First-principles data

compound, space group, system, functional, remark, result
hexagonal lanthanum oxide, -, "complex formed by a Si substitutional on La and an O vacancy (Si_La–V_O), charge +1, on the O site with 4 La at 2.37 to 2.45 Å, atom: O with 1 Si at 1.74 Å and 3 La at 2.39 to 2.41 Å, 1.7 Å from the defect", HSE06 ΔSCF on r²SCAN geometries, such values missed their lab check, core-level O 1s binding-energy shift (relative to the same site in the perfect crystal) 1.04 eV; core-level O 1s binding-energy shift (relative to the mean over O's sites in the perfect crystal) 1.17 eV
a 6-atom Ta cluster on Rh(111), -, "lowest form found, unreacted with the surface", GGA-PBEsol, "the same calculation in r2SCAN+rVV10 missed its lab check; a larger cell may hold a lower, longer shape", binding energy per atom against isolated adatoms (positive if bound) -0.18 eV; energy to detach one atom as an isolated adatom 0.01 eV; energy per atom relative to the bulk metal 0.41 eV; binding energy per atom against free atoms (positive if bound) 8.52 eV; energy to split into adsorbed clusters of 4 and 2 atoms 0.37 eV; energy to split into adsorbed clusters of 3 and 3 atoms 0.56 eV
amorphous In-Zn oxide (In:Zn = 2:1), -, "H atom (of a hydroxyl; nearest O at 0.989 and 1.77 Å; its O has In at 2.07 Å (which has 5 O), In at 2.15 Å (6 O)) at interstitial H (charge +1; as a hydroxyl; nearest metals Zn at 2.4 Å, In at 2.6 Å, In at 2.7 Å, In at 2.7 Å and Zn at 3.0 Å)", HSE06 on r²SCAN geometries, "such values missed their lab check, which had only other elements; a learned potential made the glass; includes a lasting rearrangement of the glass", quadrupole coupling C_Q of ²H 0.218 MHz; field-gradient asymmetry η 0.07
bare InP(110), -, "reaction Si2H6(g) → SiH3* + SiH3* (dissociative adsorption; SiH3 goes to the In atom and SiH3 to the P atom) at two top atoms that face each other across a trough (bare In and bare P), cell area 1.47 nm²", RPBE//r²SCAN+rVV10, not checked against measurements, adsorption energy before reaction (negative if bound) 0.20 eV; reaction energy (from the separated reactants to the product) 0.18 eV
"α-cristobalite SiO₂(101), 4.9 Si-H nm⁻²", -, "surface Si atom (bonded to 3 O, and to O of the adsorbate; 0.5 Å below the adsorbate-free surface's top heavy atom) beside reacted acetic acid (turned into C2H5O2 (with H from the slab, on Si)), adsorbate coverage of 0.61 per nm²", r²SCAN+rVV10, other products may be lower, shortest bond length Si-O 1.61 Å; longest bond length Si-O 1.62 Å; bond length Si-O (to the adsorbate) 1.62 Å
cassiterite (tin dioxide), -, "Ru substitutional on Sn (Ru_Sn), charge +1, spin 3/2, about D2h symmetry, nucleus: O with 1 Ru at 1.98 Å and 2 Sn at 2.11 Å, 1.98 Å from the atom with the most spin, mean of 2 alike", r²SCAN on HSE06 geometries, -, quadrupole coupling eQVzz/h of ¹⁷O 6.14 MHz; net spin on the atom (in its Voronoi cell) 0.103 electrons
WN (tungsten mononitride), Pm-3m, Ir diffusing interstitially, r²SCAN, not checked against measurements, "migration barrier (in all three dimensions) 4.97 eV; solution energy at the highest saddle (against bulk Ir) 7.99 eV; energy of the true interstitial above the lowest form, where it takes a host atom's site 0.39 eV; migration barrier as a true interstitial, never resting on a host atom's site 5.53 eV"
Ta(CH₃)Cl₂F₂ + HF → TaCl₂F₃ + CH₄ (gas-phase protonolysis), -, -, transition-state theory with Eckart tunneling on ωB97M-V//ωB97X-D3(BJ), this method missed its lab check on rates, "log10 of the reaction probability per collision (100 °C, high-pressure limit) -6.8; log10 of the reaction probability per collision (200 °C, high-pressure limit) -6.4; log10 of the reaction probability per collision (300 °C, high-pressure limit) -6.1; log10 of the reaction probability per collision (400 °C, high-pressure limit) -5.8"
NbN (niobium nitride), P-6m2, Zn substitutional on Nb (Zn_Nb), r²SCAN, -, Bader charge of Zn 0.89 e; magnetic moment of Zn 0.14 μB; relaxation volume -1.0 Å³; shortest Zn-N distance 2.31 Å; shortest Zn-Nb distance 2.83 Å
"H₃PO₄-mediated Ge–O bond cleavage in Ge(GeH₃)₂(OH)–OGeH₃ in water, a cluster model of germanium's native oxide", -, "3 additional explicit H₂O, etchant at 1 mol L⁻¹, associative reaction path", LC-ωPBE-D3(BJ)/SMD//B3LYP-D4, this method missed its lab check, Gibbs energy of the product complex relative to the separated reactants (25 °C) -4.0 kJ/mol
step in which adsorbed Hf(NH₂)I₃ and adsorbed H react to give adsorbed Hf(NH₂)I₂ and adsorbed HI on Hf/N-terminated HfN(100), -, -, r²SCAN+rVV10//rev-vdW-DF2, the same calculation in rev-vdW-DF2 missed its lab check; freeing the products takes more than this barrier; a reactant or product has no intact minimum, activation barrier from the separately adsorbed reactants 3.03 eV
SiHCl₃ adsorbed on F-precovered (14.8 nm⁻²) Si-terminated Mo₃Si(110), -, supercell area of 1.35 nm², rev-vdW-DF2, the surface itself rearranges; the layer rearranges into a lower form than its reference; may include a further rebuilding of the surface, longest Cl-Si bond length within the adsorbate 2.05 Å; Si-H bond length within the adsorbate 1.48 Å
a-InGaZnO (In:Ga:Zn = 2:1:3), -, H on metal at an O vacancy holding two H (charge +2), HSE06 on r²SCAN geometries, "such values missed their lab check, which had only other elements; a learned potential made the glass; some sites include a lasting rearrangement of the glass", size of the quadrupole coupling C_Q of ²H (mean over 7 sites) 0.054 MHz; size of the quadrupole coupling C_Q of ²H (lowest of 7 sites) 0.029 MHz; size of the quadrupole coupling C_Q of ²H (highest of 7 sites) 0.068 MHz; scatter (1σ) of the size of the quadrupole coupling C_Q of ²H (over 7 sites) 0.013 MHz
"O vacancy with 2 neighboring O replaced by 2 N, near the a-HfO₂/a-In₂O₃ interface", -, 5.4 Å into the a-HfO₂ from interface 1, TASK, one site in one model; shallow levels aren't counted; involves a charge at which two N have bonded as N2 or its anion; the defect moves or rebonds away from this site; a nearby site is lower; a lower state of another sort isn't counted; includes a wider rearrangement of the stack; its depth differs with its charge, stable charge with the Fermi level at the VBM of amorphous In2O3 6 e
Si at the coincidence interface of Ir(111) with β-Si3N4(0001), -, "one solute atom per 1.60 nm², matched at 25:3 surface cells, rotated by 30°, Si3N4 strained by 3.2% and 3.2%", RPBE, "not checked against measurements; an idealized interface, with no sites tried inside the Si3N4", segregation energy from a substitutional site in bulk Ir (negative if bound) (most stable site) -1.33 eV
clean GaAs(110), -, "reaction GeH4(g) → GeH3* + H* (dissociative adsorption; GeH3 goes to the Ga atom and H to the As atom) at two bonded surface atoms (bare Ga and bare As), 1.35 nm² cell", RPBE//r²SCAN+rVV10, not checked against measurements, "adsorption energy before reaction (negative if bound) 0.13 eV; reaction energy (from the separated reactants to the product) 0.54 eV; reaction energy (from the separated reactants to the product, at the best site found) -0.02 eV"
inward diffusion of O at the Cu(111) surface, -, "the most weakly bound atom of an adsorbed layer of 5.9 O atoms/nm² (3 per cell), with the others left on the surface, from its most stable site on the surface to that up to 2.15 Å deep", BEEF-vdW + harmonic transition-state theory on rescaled rev-vdW-DF2 geometries and vibrations, "not checked against measurements; rough, as the saddle is mainly a motion of other atoms; the saddle leads to a state with another adatom moved", log10 of the rate constant in s⁻¹ (200 °C) 1.7; log10 of the rate constant in s⁻¹ (300 °C) 3.7; log10 of the rate constant in s⁻¹ (400 °C) 5.2
amorphous-phase As₂Se₃, -, "reaction As-Se + H2 → As-H + H-Se of one molecule with one As-Se bond, for cleavage of one 2.44 Å bond selected for a low transition-state energy, where the attacked As has 3 Se neighbors and the departing Se has 2 As neighbors, with an As–Se–As angle of 84°", r²SCAN on r²SCAN+rVV10 geometries, "barely checked against measurements; a learned potential made the glass; other bonds change too; probably about 0.2 eV too low, to judge by coupled cluster on molecules", transition-state energy (relative to the free gas and the empty glass) 1.20 eV; activation barrier (from the molecule's lowest state beside the bond) 0.87 eV
hydroxylated m-ZrO₂(-111) (4.5 μ-OH per nm²), -, "band of the rock of CH3 bonded to Si (mixed with the antisymmetric Si-C stretch of CH3 bonded to Si; the lower in wavenumber of 2 such; 2 modes per cell) at the reacting site after the step O-H* + SiMe3(NMe2) → O-SiMe3* + HNMe2, 1.3 nm² surface cell", GGA-PBEsol, not checked against measurements; the product may have lower forms, "infrared intensity (per cell, field normal to the surface) 0.0 km/mol"
initially clean buckled-dimer Si(100)-p(2×2) with 13.5 F atoms added per nm², -, "one impact of a neutral 50 eV Ar atom, at 30° polar incidence onto a 0 K slab, trajectory passing 1.53 Å from F 1.0 Å over the top and 1.74 Å from F 0.9 Å over the top, depths measured from the host's highest atom, positive downward, negative above", r²SCAN molecular dynamics, "one trajectory, not a mean", kinetic energy of the projectile (at 453.1 fs) 0.66 eV
amorphous Al₂O₃ with a surface fluorine density of 7.2 nm⁻², -, "C atom (bonded to H, 2 C and Pt; one of 3 alike) of intact adsorbed Pt(MeCp)Me3, adsorbate coverage of 0.90 per nm²", r²SCAN on r²SCAN+rVV10 geometries, "one small patch, and a learned potential made the glass; the surface is metastable, as it has a lower form", "Bader charge of C (ground state) -0.20 e; Bader charge of C (with the core hole, counting its charge) -1.24 e; adsorbate's gain of Bader electrons with the core hole (which overstates the charge transfer) 0.07; range of the initial-state C 1s shifts over the like atoms (highest less lowest) 0.21 eV"
an S vacancy with added 2 H near the interface of amorphous HfO2 on monolayer MoS2, -, 1.5 Å into the monolayer MoS2 from interface 1, r²SCAN+rVV10, one site in one model; the passivant doesn't stay bonded at the defect; a broken-symmetry spin state; its depth differs with its charge; the same calculation in HSE06 missed its lab check, transition level above valence band of monolayer MoS2 (+1/0) 1.49 eV
Te on Se's site in free-standing monolayer MoSSe (Janus 2H), -, -, r²SCAN+rVV10, not checked against measurements, formation energy when neutral (from solid Te and solid Se) 0.85 eV
P21/c monoclinic phase of Hf₀.₅Zr₀.₅O₂ with Mg dopants at 3.12% of cation sites and charge-neutralizing O vacancies at 1.56% of sites, -, "film constrained in plane to the (001) net of the polar phase, biaxially strained by +1%, own lowest-energy orientation, alloy modeled by one Zr₁₆Hf₁₅MgO₆₃ SQS", HSE06 on r²SCAN+rVV10 geometries, not checked against measurements, highest filled level relative to the polar Pca21 film's (aligned at the anions) -0.05 eV; lowest empty level relative to the polar Pca21 film's (aligned at the anions) 0.14 eV